Simulation summary

Mn–Ta pair (neutral atoms, isolated), lowest-lying state found, unrestricted orbitals by scalar-relativistic r²SCAN → N_α − N_β at R = 0.7 Å 2, N_α − N_β at R = 0.8 Å 0.00, N_α − N_β at R = 0.9 Å 0.00, N_α − N_β at R = 1 Å 0.00, N_α − N_β at R = 1.1 Å 0.00, N_α − N_β at R = 1.3 Å 0.00
La₄Al₅Br₂ in Cmmm, #65, r²SCAN geometry, c < a < b setting by LAK → v_F (Fermi-surface average) 3.41 ×10⁵ m/s